First-principles data

| compound | space group | theory | remark | shortest Lu–X distance (X in the first shell) [angstrom] |
|---|---|---|---|---|
| La2YLuO6 | No. 156 | GGA-PBE | doubtful | 2.202 |